When a Cl atom (bonded to Mo, and to Ti of the surface; one of 3 alike) of intact adsorbed MoOCl4 on clean (001)-oriented C54 TiSi2 surface (coverage 0.64 per nm²) is calculated with r²SCAN+rVV10 (remark: the thin slab distorts; the surface is metastable, as it has a lower form; partly dissociated, with a bond stretched by over 18%; at best metastable, as a reacted form is lower), the Cl-Mo bond distance is 2.67 Å, the distance from adsorbate Cl to the bonded surface Ti atom is 2.57 Å and the Δz above the uppermost heavy atom of the adsorbate-free surface is 2.2 Å.